First-principles data

According to HSE, a nearest-neighbor Ga_Zn–V_In pair in monoclinic InGaZnO₄ [P2/m, No. 10] (Ga and Zn ordered in rows, charge -1, spin 1/2, on the In site with 6 O at a mean 2.19 Å, about Cs symmetry, nucleus: Ga with 5 O at 1.85 to 2.17 Å, 4.63 Å from the atom with the most spin, mean of 2 alike) (remark: the isotropic part lacks core polarization) has a gallium-69 contact hyperfine constant of -2.80 MHz and a dipolar hyperfine coupling T(⁶⁹Ga) (A∥ = A_iso + 2T) of 0.25 MHz.

At the PBEsol on HSE06 geometries level, Cr on Ga's site in wurtzite GaN [P63mc] (charge +1, spin 1, about C3v symmetry, nucleus: Ga with 4 N at 1.93 to 2.00 Å, 3.18 Å from the atom with the most spin, mean of 3 alike) (remark: the isotropic part lacks core polarization) shows a gallium-69 contact hyperfine constant of 36.5 MHz and a dipolar hyperfine coupling T(⁶⁹Ga) (A∥ = A_iso + 2T) of 2.10 MHz.

At the PBEsol on HSE06 geometries level, a C_O center in monoclinic Ga₂O₃ (charge +3, spin 1/2, on the O site with 3 Ga at a mean 1.91 Å, about C1 symmetry, nucleus: Ga with 5 O at 1.88 to 2.04 Å, 2.48 Å from the atom with the most spin) (remark: this charge is never the stable one; the isotropic part lacks core polarization) shows a gallium-69 contact hyperfine constant of 16.2 MHz and a dipolar hyperfine coupling T(⁶⁹Ga) (A∥ = A_iso + 2T) of 8.30 MHz.

According to PBEsol on HSE06 geometries, a nearest-neighbor V_Ga–V_P pair in cubic GaP (charge -1, spin 1/2, about Cs symmetry, nucleus: Ga with 4 P at 2.36 to 2.38 Å, 3.71 Å from the atom with the most spin, mean of 2 alike) (remark: this charge is never the stable one; the isotropic part lacks core polarization) has a gallium-69 contact hyperfine constant of 26.4 MHz and a dipolar hyperfine coupling T(⁶⁹Ga) (A∥ = A_iso + 2T) of 2.06 MHz.

According to HSE, a V_Ga center in cubic GaAs (charge 0, spin 3/2, about C3v symmetry, nucleus: Ga with 4 As at 2.45 to 2.46 Å, 6.19 Å from the atom with the most spin, mean of 3 alike) (remark: rough, as it's sensitive to the k-mesh; the isotropic part lacks core polarization) has a gallium-69 contact hyperfine constant of 5.72 MHz and a dipolar hyperfine coupling T(⁶⁹Ga) (A∥ = A_iso + 2T) of 1.02 MHz.